First-principles data

When a-Si–Zr–Al–Mg–O–N (25.2 at.% Si, 6.4 at.% Zr, 3.4 at.% Al, 2.6 at.% Mg, 44.9 at.% O and 17.4 at.% N) is calculated with r²SCAN+rVV10 (remark: a learned potential made the glass; this method failed its lab check; its conductivities tend to be low), the Allen-Feldman thermal conductivity at 300 K is 0.940 W/(m K) and the thermal diffusivity at 300 K is 0.453 mm²/s.
We ran r²SCAN+rVV10 on a-Si–Sr–O (31.5 at.% Si, 2.7 at.% Sr and 65.8 at.% O) (remark: a learned potential made the glass; this method failed its lab check; its conductivities tend to be low) and found that its Allen-Feldman thermal conductivity at 300 K is 0.883 W/(m K) and its thermal diffusivity at 300 K is 0.531 mm²/s.
We ran r²SCAN+rVV10 on a-Al–Ba–O (23.4 at.% Al, 20.8 at.% Ba and 55.8 at.% O) (remark: a learned potential made the glass; this method failed its lab check; its conductivities tend to be low) and found that its Allen-Feldman thermal conductivity at 300 K is 0.596 W/(m K) and its thermal diffusivity at 300 K is 0.322 mm²/s.
We ran r²SCAN+rVV10 on a-SiAsTeS (atomic ratio Si:As:Te:S = 26:14:48:12) (remark: a learned potential made the glass; this method failed its lab check; its conductivities tend to be low) and found that its Allen-Feldman thermal conductivity at 300 K is 0.110 W/(m K) and its thermal diffusivity at 300 K is 0.0974 mm²/s.
When a-Zn–Ga–In–W–O (18.5 at.% Zn, 9.3 at.% Ga, 6.9 at.% In, 5.6 at.% W and 59.7 at.% O) is calculated with r²SCAN+rVV10 (remark: a learned potential made the glass; this method failed its lab check; its conductivities tend to be low), the Allen-Feldman thermal conductivity at 300 K is 0.683 W/(m K) and the thermal diffusivity at 300 K is 0.271 mm²/s.
When a-La–Al–Ge–O (15.3 at.% La, 14.6 at.% Al, 8.4 at.% Ge and 61.7 at.% O) is calculated with r²SCAN+rVV10 (remark: a learned potential made the glass; this method failed its lab check; its conductivities tend to be low), the Allen-Feldman thermal conductivity at 300 K is 0.697 W/(m K) and the thermal diffusivity at 300 K is 0.324 mm²/s.
When a-Ta–Hf–Al–Nb–O (14.9 at.% Ta, 8.1 at.% Hf, 4.7 at.% Al, 3.4 at.% Nb and 68.9 at.% O) is calculated with r²SCAN+rVV10 (remark: a learned potential made the glass; this method failed its lab check; its conductivities tend to be low), the Allen-Feldman thermal conductivity at 300 K is 0.702 W/(m K) and the thermal diffusivity at 300 K is 0.311 mm²/s.
When a-GeSiS (atomic ratio Ge:Si:S = 48:16:36) is calculated with r²SCAN+rVV10 (remark: a learned potential made the glass; this method failed its lab check; its conductivities tend to be low), the Allen-Feldman thermal conductivity at 300 K is 0.292 W/(m K) and the thermal diffusivity at 300 K is 0.188 mm²/s.
We ran r²SCAN+rVV10 on a-SiC0.176 (2.364 g/cm3) (remark: a learned potential made the glass; this method failed its lab check; its conductivities tend to be low) and found that its Allen-Feldman thermal conductivity at 300 K is 0.706 W/(m K) and its thermal diffusivity at 300 K is 0.405 mm²/s.
When a-Al–Si–La–O (13.9 at.% Al, 12.7 at.% Si, 10.9 at.% La and 62.5 at.% O) is calculated with r²SCAN+rVV10 (remark: a learned potential made the glass; this method failed its lab check; its conductivities tend to be low), the Allen-Feldman thermal conductivity at 300 K is 0.772 W/(m K) and the thermal diffusivity at 300 K is 0.366 mm²/s.
When a-Al–Si–O (26.4 at.% Al, 11.3 at.% Si and 62.3 at.% O) is calculated with r²SCAN+rVV10 (remark: a learned potential made the glass; this method failed its lab check; its conductivities tend to be low), the Allen-Feldman thermal conductivity at 300 K is 1.25 W/(m K) and the thermal diffusivity at 300 K is 0.554 mm²/s.
When a-Si–B–Zr–O (26.2 at.% Si, 4.1 at.% B, 3.7 at.% Zr and 66 at.% O) is calculated with r²SCAN+rVV10 (remark: a learned potential made the glass; this method failed its lab check; its conductivities tend to be low), the Allen-Feldman thermal conductivity at 300 K is 0.819 W/(m K) and the thermal diffusivity at 300 K is 0.474 mm²/s.